r²SCAN+rVV10//rev-vdW-DF2 gives the splitting of surface-bound HI into hydrogen and iodine adatoms on the (0001) face of ruthenium already carrying 6.9 CH3 per square nanometer (slab area 1.02 × 10⁻¹⁴ cm² per cell) (remark: the same calculation in rev-vdW-DF2 missed its lab check on clean surfaces' barriers; the saddle has no imaginary mode on a rigid slab; the clean surface's value is doubtful; the saddle is mainly another motion than the bond's breaking; it binds differently on the clean surface) a coverage-induced shift of the transition-state energy from its clean-surface value, both relative to the gas phase of 0.86 eV.